First-principles data

Q: What does HSE06 hybrid DFT give for a Mo_In center in bixbyite In2O3 (Ia-3) (charge +1, spin 1, on the In site with 6 O at a mean 2.19 Å, about C2 symmetry, nucleus: In with 6 O at 2.12 to 2.30 Å, 3.39 Å from the atom with the most spin, mean of 2 alike) (remark: the isotropic part lacks core polarization)?
A: The smallest-magnitude principal component of the indium-115 hyperfine interaction is 74.3 MHz, the principal ¹¹⁵In hyperfine coupling constant of intermediate magnitude is 74.4 MHz and the A(¹¹⁵In) principal value (largest in magnitude) is 78.3 MHz.